First-principles data

r2SCAN meta-GGA gives intermetallic Y3TaPd12 [P4/mmm, No. 123] an EFG Vzz (Ta) of -5.98 ×10²¹ V/m², an asymmetry parameter of the electric field gradient at Ta of 0.00, an absolute value of the nuclear quadrupole coupling constant of tantalum of 459 MHz and a highest NQR transition frequency for Ta of 98.3 MHz. r2SCAN meta-GGA gives YRh3P (yttrium rhodium phosphide) [I4mm, No. 107] an optical reflectivity R at 450 nm of 58 %, an optical reflectivity R at 550 nm of 55 %, an optical reflectivity R at 633 nm of 55 % and an optical reflectivity R at 650 nm of 56 %. r2SCAN+rVV10 gives calomel (HgCl) an EFG Vzz (Cl) of 11.8 ×10²¹ V/m², an asymmetry parameter of the electric field gradient at Cl of 0.00, an absolute value of the nuclear quadrupole coupling constant of chlorine of 23.3 MHz and a highest NQR transition frequency for Cl of 11.7 MHz. r2SCAN meta-GGA gives BaReO4 (barium rhenium oxide) [I41/a, No. 88] an average on-site plus induced spin moment μs per Re of 1 μ_B. r2SCAN+rVV10 predicts that intermetallic RhAuBi6 [C2/m, No. 12] has a product of resistivity and electron mean free path along the least favourable axis of 28.1 ×10⁻¹⁶ Ω m². r2SCAN meta-GGA predicts that Y3Rh7P4 (yttrium rhodium phosphide) [C2/m, No. 12] has an average Bader volume per Y atom of 13.4 Å3, an average Bader volume per Rh atom of 17.0 Å3 and an average Bader volume per P atom of 15.2 Å3. r2SCAN meta-GGA predicts that intermetallic CaYCu2Ga4 [Amm2, No. 38] has an average Bader volume per Ca atom of 13.1 Å3, an average Bader volume per Y atom of 15.8 Å3, an average Bader volume per Cu atom of 17.0 Å3 and an average Bader volume per Ga atom of 19.8 Å3. r2SCAN meta-GGA gives Sr2CaPd4Sb3 (strontium calcium palladium antimonide) [P-4m2, No. 115] a D(EF) of 0.46 per eV per atom. r2SCAN meta-GGA gives the 189Os Mössbauer spectrum of Ti8Mo2Os [C2/m] an osmium isomer shift δIS (rel. to Ir-189 source) of -1.64 mm/s. r2SCAN meta-GGA predicts that ZnPt2O6 (zinc platinum oxide) [P-31m, No. 162] (remark: metallic, and in good metals electrons carry most of the heat) has a Pugh's ratio B/G of 2.90, a speed of longitudinal sound waves of 4.95 km/s, a transverse sound velocity of 2.41 km/s, an average speed of sound of 2.70 km/s, a Debye characteristic temperature of 362 K and a κL,min of 1.1 W/m·K. r2SCAN meta-GGA gives Y12Fe6Ge [Im-3] a Fe–Fe nearest-neighbor distance of 2.18 Å, a first-neighbor distance r(Y–Fe) of 2.77 Å and a first-neighbor distance r(Y–Ge) of 3.45 Å. r2SCAN meta-GGA gives ordered Zr2Sn0.5Ge0.5 [P4/mcc, No. 124] a mean atomic volume of 21.5 A^3/atom. r2SCAN+rVV10 gives C16H30N2NiO10 [P-1] a mh* at 21° from [11−1] of 5.9 m₀, a mh* at 17° from [011] of 7.1 m₀ and a mh* at 14° from [101] of 10 m₀. r2SCAN meta-GGA predicts that La2Ir4GaSi3 (lanthanum iridium gallium silicide) [P-4m2, No. 115] has a product of resistivity and electron mean free path along the least favourable axis of 27.2 ×10⁻¹⁶ Ω m². r2SCAN meta-GGA gives intermetallic BaCo2In3 [Cmcm, No. 63] a barium 5d density of states at the Fermi energy per eV per barium atom of 0.53, a cobalt 3d density of states at the Fermi energy per eV per cobalt atom of 0.76, an indium 5s density of states at the Fermi energy per eV per indium atom of 0.031 and an indium 5p density of states at the Fermi energy per eV per indium atom of 0.36. r2SCAN meta-GGA predicts that Cu2GaSeS2 [Cc, No. 9] has an elastic stiffness C11 of 128 GPa, an elastic stiffness C12 of 59.8 GPa, an elastic stiffness C13 of 54.9 GPa, an elastic stiffness C22 of 134 GPa, an elastic stiffness C23 of 50.3 GPa and an elastic stiffness C33 of 137 GPa. r2SCAN meta-GGA gives KHC3O2 [P21/c, No. 14] an EFG Vzz (K) of 0.67 ×10²¹ V/m², an asymmetry parameter of the electric field gradient at K of 0.33, an absolute value of the nuclear quadrupole coupling constant of potassium of 0.981 MHz, a highest NQR transition frequency for K of 0.500 MHz, an EFG Vzz (H) of 2.80 ×10²¹ V/m² and an asymmetry parameter of the electric field gradient at H of 0.11. r2SCAN meta-GGA predicts that ZrCo2Sn2 [Pmmn] has an average Bader volume per Zr atom of 14.3 Å3, an average Bader volume per Co atom of 15.3 Å3 and an average Bader volume per Sn atom of 21.7 Å3. r2SCAN meta-GGA predicts that intermetallic Ti2NbMo [Cmcm, No. 63] has an average Bader volume per Ti atom of 12.4 Å3, an average Bader volume per Nb atom of 21.0 Å3 and an average Bader volume per Mo atom of 21.1 Å3. r2SCAN meta-GGA gives intermetallic CaPd6Sn4 [P-6m2, No. 187] an electron occupation of the 4d subshell per palladium atom of 9.4, a palladium 4d band centre (filled states only, Fermi level at zero) of -3.38 eV, an electron occupation of the 5s subshell per tin atom of 1.4, a tin 5s band centre (filled states only, Fermi level at zero) of -7.93 eV, an electron occupation of the 5p subshell per tin atom of 2.8 and a tin 5p band centre (filled states only, Fermi level at zero) of -3.51 eV. r2SCAN meta-GGA gives ScRh3B2 (scandium rhodium boride) [P6/mmm, No. 191] a scandium 3d density of states at the Fermi energy per eV per scandium atom of 0.52, a rhodium 4d density of states at the Fermi energy per eV per rhodium atom of 0.32 and a boron 2p density of states at the Fermi energy per eV per boron atom of 0.15. r2SCAN meta-GGA gives Zn2Al [I4/mmm] a C_abs/V of a small sphere in water (400–700 nm) of 5.7 μm²/μm³ and a C_abs/V of a small sphere in water (700–1350 nm) of 0.53 μm²/μm³. r2SCAN meta-GGA gives Na2TlSbF6 [R3, No. 146] a mean Bader charge on sodium atoms of 0.91 e, a mean Bader charge on thallium atoms of 0.86 e, a mean Bader charge on antimony atoms of 2.21 e and a mean Bader charge on fluorine atoms of -0.81 e. r2SCAN+rVV10 predicts that BaAg2Se2 (barium silver selenide) [I41/amd, No. 141] has a ΔEf of -0.99 eV atom⁻¹. r2SCAN meta-GGA gives intermetallic Mg9AgIn2 [P4/mmm, No. 123] a reflectance trough wavelength of 510 nm and a R_min at the reflectivity dip of 81 %. r2SCAN+rVV10 gives Rb3Pa2PuTe6 (rubidium protactinium plutonium telluride) [C2/m, No. 12] a D(EF) of 0.41 per eV per atom. r2SCAN meta-GGA gives Rb(O2)2 [Cmce, No. 64] a ΔEf of -0.57 eV atom⁻¹. r2SCAN+rVV10 gives SrLaCuSe3 (strontium lanthanum copper selenide) [P21/m, No. 11] a first-neighbor distance r(Cu–Se) of 2.48 Å, a first-neighbor distance r(La–Se) of 2.93 Å and a first-neighbor distance r(Sr–Se) of 3.15 Å. r2SCAN meta-GGA gives intermetallic Ti2WAu [P4/mmm, No. 123] a mean Bader charge on titanium atoms of 1.30 e, a mean Bader charge on tungsten atoms of -1.19 e and a mean Bader charge on gold atoms of -1.40 e. r2SCAN meta-GGA predicts that ZrAgAu [P21/m] has a magnitude of the spin contribution to the zirconium magnetic moment in the presence of SOC of 0.29 μ_B. r2SCAN shifted to the HSE06 gap+SOC gives ordered YOI0.5Br0.5 [P4mm, No. 99] a refractive index perpendicular to the c axis at 589 nm of 2.15 and a refractive index at 589 nm for light polarized along c of 2.03. r2SCAN meta-GGA gives LaCo2PN [Cmcm] an absolute value of the nuclear quadrupole coupling constant of cobalt of 35.8 MHz, a highest NQR transition frequency for Co of 7.50 MHz, an EFG Vzz (P) of -1.71 ×10²¹ V/m², an asymmetry parameter of the electric field gradient at P of 0.74, an EFG Vzz (N) of 2.38 ×10²¹ V/m² and an asymmetry parameter of the electric field gradient at N of 0.32.